the aqueous cleavage of the Si-F bond of SiH3-F by acid hydrolysis with H3O⁺, 3 further explicit waters, etchant at 1 mol/L, associative path
functional: ωB97M-V/C-PCM//B3LYP-D4
remark: this method missed its lab check; probably too high, as the hydronium must stay beside the bond
Gibbs energy of activation at 25 °C taken as the largest increase from the reactants or any preceding minimum: 73.6 kJ mol⁻¹
decadic logarithm of the Eyring–Polanyi rate per bond in s⁻¹ at 25 °C with etchant at 1 mol dm⁻³: -0.1

aqueous oxidation of the Si-H bond of SiH(SiH3)2-H (a cluster model of silicon) by H2O2 with HCl, microsolvated by 3 additional waters, 1 M etchant with its components preassociated, oxidation in a single step
functional: DLPNO-CCSD(T)/CBS//B3LYP-D4 plus ωB97M-V/SMD solvation
remark: this method missed its lab check
Gibbs energy of activation at 25 °C taken as the largest increase from the reactants or any preceding minimum: 127.6 kJ mol⁻¹
decadic logarithm of the Eyring–Polanyi rate per bond in s⁻¹ at 25 °C with the pre-formed etchant complex at 1 mol dm⁻³: -9.6

the aqueous oxidation of the Si-Si bond of SiH2-SiH2 in the ring SiH2(SiH2)5 (a cluster model of amorphous silicon) by HO2⁻, 3 further explicit waters, etchant at 1 mol/L, an alternative to the lowest path found, multistep oxidation
functional: r²SCAN-D4/SMD//B3LYP-D4
remark: this method missed its lab check
Gibbs energy of activation at 25 °C taken as the largest increase from the reactants or any preceding minimum: 30.2 kJ mol⁻¹

Si–O bond cleavage in Si(OH)2F-OSi(OH)3 (SiO2 cluster model) by HF2⁻ and NH4⁺ in aqueous solution, microsolvated by 3 additional H2O, c(preassociated etchant) = 1 mol/L, competing associative path, not the lowest path found
functional: ωB97M-V/SMD//B3LYP-D4
remark: this method missed its lab check
Gibbs energy of activation at 25 °C taken as the largest increase from the reactants or any preceding minimum: 48.9 kJ mol⁻¹